clean (111) surface of copper, reaction HfCl4 → HfCl3* + Cl* at a full inhibitor layer of CF3C2H4SH (bound by CF3C2H4SH → C3H4SF3* + ½ H2; 6.1 per nm²), less one molecule per cell,, cell footprint 1.48 nm² by r2SCAN+rVV10 (remark: the inhibitors move aside, over an unknown barrier; the reference layer relaxed to a lower form) => Bader charge of the reacting Cu atom at the transition state 0.16 e, Bader charge of the reacting Hf atom at the transition state 2.21 e, Bader charge of the reacting Cl atom at the transition state -0.60 e